| Crystal | Symmetry | Functional | Mean electron effective mass [m_e] |
|---|---|---|---|
| GeMnSr | P4/nmm, #129 | r2SCAN | 0.47 |
| low-temperature rhombohedral GaMo4S8 | - | r2SCAN | 9.80 |
| Bi2O6Zn | P-31m, #162 | r2SCAN | 0.12 |
| PbMnVCl6 | P-31c | r2SCAN+U+rVV10 | 1.20 |